At the PBEsol+DMFT level, TaNbW3 (I4mm) shows a largest local d moment surviving at long times in the paramagnet of 0.078 μB, a maximum instantaneous local moment of a d shell of 1.705 μB and a mass enhancement m*/m of 1.014. According to PBEsol+DMFT, FePdCu2 (P4mm, no. 99) (uniaxial strain ∥ [100]: -1%) has a largest local d moment surviving at long times in the paramagnet of 2.598 μB and a maximum instantaneous local moment of a d shell of 2.779 μB. According to PBEsol+DMFT, CaNi3Al2 (P6/mmm, no. 191) has a largest local d moment surviving at long times in the paramagnet of 0.037 μB, a maximum instantaneous local moment of a d shell of 0.941 μB and a mass enhancement m*/m of 1.171. According to PBEsol+DMFT, La2Rh3Ge (R-3m) has a largest local d moment surviving at long times in the paramagnet of 0.042 μB, a maximum instantaneous local moment of a d shell of 1.204 μB and a mass enhancement m*/m of 1.060. According to PBEsol+DMFT, Ti4ZnCoN2 (Amm2) has a largest local d moment surviving at long times in the paramagnet of 0.229 μB, a maximum instantaneous local moment of a d shell of 1.612 μB and a mass enhancement m*/m of 1.280. According to PBEsol+DMFT, MgCdCo2O4 (R3m, no. 160) (remark: not the ground state) has a largest local d moment surviving at long times in the paramagnet of 2.858 μB and a maximum instantaneous local moment of a d shell of 2.883 μB. According to PBEsol+DMFT, Sr2MoWO6 (P-1) has a largest local d moment surviving at long times in the paramagnet of 1.234 μB, a maximum instantaneous local moment of a d shell of 2.033 μB and a mass enhancement m*/m of 2.463. At the PBEsol+DMFT level, NiPd (R-3m, no. 166) shows a largest local d moment surviving at long times in the paramagnet of 0.625 μB, a maximum instantaneous local moment of a d shell of 1.069 μB and a mass enhancement m*/m of 2.861. At the PBEsol+DMFT level, half-Heusler TiIrSb (F-43m, no. 216) shows a largest local d moment surviving at long times in the paramagnet of 0.031 μB and a maximum instantaneous local moment of a d shell of 1.566 μB. At the PBEsol+DMFT level, Mn2RhB2 (Cmmm, no. 65) shows a largest local d moment surviving at long times in the paramagnet of 2.368 μB and a maximum instantaneous local moment of a d shell of 2.884 μB. According to PBEsol+DMFT, LaRu2GeSi (I4mm, no. 107) has a largest local d moment surviving at long times in the paramagnet of 0.052 μB, a maximum instantaneous local moment of a d shell of 1.450 μB and a mass enhancement m*/m of 1.083. At the PBEsol+DMFT level, CaMo2O4 (I41/amd, no. 141) (under uniaxial strain of +3.6% in the [100] direction, other dimensions fixed) shows a largest local d moment surviving at long times in the paramagnet of 1.936 μB and a maximum instantaneous local moment of a d shell of 2.357 μB. According to PBEsol+DMFT, Cr4Ru (I4/m, no. 87) ((001) plane strained biaxially by -2%) has a largest local d moment surviving at long times in the paramagnet of 0.229 μB, a maximum instantaneous local moment of a d shell of 1.951 μB and a mass enhancement m*/m of 1.272. According to PBEsol+DMFT, BaSr2Mn2O8 (R3m, no. 160) has a largest local d moment surviving at long times in the paramagnet of 1.815 μB and a maximum instantaneous local moment of a d shell of 2.299 μB. According to PBEsol+DMFT, Zn5NiO6 (C2/m) (+3% shear strain between [100] and [010]) has a largest local d moment surviving at long times in the paramagnet of 1.887 μB and a maximum instantaneous local moment of a d shell of 1.915 μB. At the PBEsol+DMFT level, Co3NiRu4 (Im-3m, no. 229) shows a largest local d moment surviving at long times in the paramagnet of 1.250 μB, a maximum instantaneous local moment of a d shell of 1.783 μB and a mass enhancement m*/m of 2.924. According to PBEsol+DMFT, NbOsBi (F-43m, no. 216) has a largest local d moment surviving at long times in the paramagnet of 0.000 μB and a maximum instantaneous local moment of a d shell of 1.679 μB. At the PBEsol+DMFT level, Sc3CoIn2 (P4/mmm, no. 123) ((110) plane strained biaxially by -2.4%) shows a largest local d moment surviving at long times in the paramagnet of 0.491 μB, a maximum instantaneous local moment of a d shell of 1.480 μB and a mass enhancement m*/m of 1.310. According to PBEsol+DMFT, ZnMoN2 (P63/mmc, no. 194) ((10-10) plane strained biaxially by +1.5%) has a largest local d moment surviving at long times in the paramagnet of 0.018 μB and a maximum instantaneous local moment of a d shell of 1.656 μB. At the PBEsol+DMFT level, Au2RuBr6 (R-3) (on the lattice of Ag2RuBr6) shows a largest local d moment surviving at long times in the paramagnet of 0.166 μB, a maximum instantaneous local moment of a d shell of 1.260 μB and a mass enhancement m*/m of 1.036. At the PBEsol+DMFT level, TiNi2Al3 (P-3m1, no. 164) shows a largest local d moment surviving at long times in the paramagnet of 0.151 μB, a maximum instantaneous local moment of a d shell of 1.650 μB and a mass enhancement m*/m of 1.189. According to PBEsol+DMFT, defect chalcopyrite MnGa2S4 has a largest local d moment surviving at long times in the paramagnet of 4.784 μB and a maximum instantaneous local moment of a d shell of 4.807 μB. At the PBEsol+DMFT level, Mn2NiPt9 (P-3m1, no. 164) ((0001) plane strained biaxially by +2.4%) shows a largest local d moment surviving at long times in the paramagnet of 3.953 μB and a maximum instantaneous local moment of a d shell of 4.060 μB. According to PBEsol+DMFT, Ti2Ru3AgAl2 (I-4m2, no. 119) has a largest local d moment surviving at long times in the paramagnet of 0.094 μB, a maximum instantaneous local moment of a d shell of 1.547 μB and a mass enhancement m*/m of 1.119.